r2SCAN+SOC predicts that tetragonal Sc4ZrRu5 in P4/mmm has a DOS within ~0.2 eV of E_F of 0.691 states/eV per atom.